DFT results

crystal & space group & theory & remark & result \\
\hline
monoclinic CaYSc2Se4 & P2/m & r2SCAN & - & volume 22.4 Å³ per atom \\
tetragonal ordered Zr0.5Ti2.5Co2 & P4/mmm & r2SCAN & metallic, and in good metals electrons carry most of the heat & bulk over shear modulus 1.86; longitudinal sound speed 6.10 km/s; transverse sound speed 3.41 km/s; mean sound speed 3.79 km/s; Debye temperature 462 K; minimum lattice thermal conductivity 1.2 W/(m K) \\
Rb2U3O8(SeO3)2 & P-1 & r2SCAN & - & electrons per atom (filled shells, Rb 4p) 6.0; band centre from the valence band top (filled shells, Rb 4p) -8.71 eV; electrons per atom (filled shells, U 6d) 1.7; band centre from the valence band top (filled shells, U 6d) -3.35 eV; electrons per atom (filled shells, U 5f) 2.6; band centre from the valence band top (filled shells, U 5f) -1.87 eV \\
monoclinic Cs2HgBiH & P21/m & r²SCAN+rVV10 & - & field gradient Vzz (Bi) -56.6 ×10²¹ V/m²; field gradient's asymmetry (Bi) 0.89; quadrupole coupling size (Bi) 577 MHz; highest NQR line (Bi) 89.7 MHz; field gradient Vzz (H) 0.49 ×10²¹ V/m²; field gradient's asymmetry (H) 0.09 \\
orthorhombic Ru2AlGe & Pmma & r2SCAN & - & width of hyperbolic range 0.00 eV; mean interband ε2 from 800 to 2500 nm 6.5 \\
orthorhombic K2AgVS4 & Fddd & r²SCAN+rVV10 & - & mean Bader charge (K) 0.84 e; mean Bader charge (Ag) 0.35 e; mean Bader charge (V) 1.57 e; mean Bader charge (S) -0.90 e \\
MgTiSiO5 & Cc & r2SCAN & - & mean Bader charge (Mg) 1.78 e; mean Bader charge (Ti) 2.41 e; mean Bader charge (Si) 3.32 e; mean Bader charge (O) -1.50 e \\
Ag2CoAlF7 & P-1 & r²SCAN+U & - & magnetic moment 0.00 μB per atom \\
tetragonal Sc4GeTe3 & I4/mmm & r2SCAN & - & formation energy -1.23 eV per atom \\
tetragonal Mg4RhAg3 & P4/mmm & r2SCAN & - & wavelength (dip in reflectance) 520 nm; reflectance (dip in reflectance) 66 % \\
tetragonal CaPd2Ge2 & P4/nmm & r2SCAN & - & unscreened plasma energy of free electrons 5.33 eV; least unscreened plasma energy over polarisations 3.48 eV; lowest plasmon 13.00 eV; plasmonic quality −ε1/ε2 at 633 nm 1.1; sunlight absorbed by an opaque piece 30 %; daylight through a 10 nm film 42 % \\
cubic TaFe4Sn & F-43m & r2SCAN & - & volume 14.0 Å³ per atom \\
orthorhombic Zr4PdAu & Cmmm & r2SCAN & - & interband ε2 (0.5 eV) 40; interband ε2 (0.75 eV) 50; interband ε2 (1 eV) 35; interband ε2 (1.25 eV) 28; interband ε2 (1.5 eV) 30; interband ε2 (2 eV) 31 \\
YGaTe3 & Ama2 & r²SCAN+rVV10 & elastically unstable & elastic constant (C11) 64.4 GPa; elastic constant (C12) 10.9 GPa; elastic constant (C13) 13.4 GPa; elastic constant (C22) 21.2 GPa; elastic constant (C23) 5.2 GPa; elastic constant (C33) 52.7 GPa \\
Ba3TeO4Br2 & Amm2 & r²SCAN+rVV10 & - & nearest neighbours (Te–O) 1.99 Å; nearest neighbours (Ba–O) 2.56 Å; nearest neighbours (Ba–Br) 3.42 Å \\
tetragonal Sr8As5H & I-4 & r²SCAN+rVV10 & - & distance to the next valence band 0.00 eV \\